Computed values

compound, system, method, remark, Cd 3d binding energy shift with respect to the pristine bulk [eV], "Cd 3d BE shift due to initial-state effects, relative to the perfect lattice [eV]", final-state relaxation contribution to the Cd 3d BE shift from the perfect-lattice value [eV]
CdTe, "P_Te–H_i pair, charge 0, atom: Cd with 1 P at 2.54 Å and 3 Te at 2.87 Å, 2.5 Å from the defect", r2SCAN ΔSCF, "such values missed their lab check, which had only other elements", -0.18, -0.17, -0.01